Computed values

| Crystal | Space group | Theory | Result |
|---|---|---|---|
| KAgBr$_{6}$ | P$\bar{1}$ | r²SCAN+rVV10 | m$_{h}$* at 3° from [110] 0.59 m₀; m$_{h}$* at 22° from [1$\bar{1}$0] 1.2 m₀ |
| Ca6GaSb2 | P-62m | r²SCAN+rVV10 | shortest Ca–Ga bond length 3.11 Å; shortest Ca–Sb bond length 3.14 Å |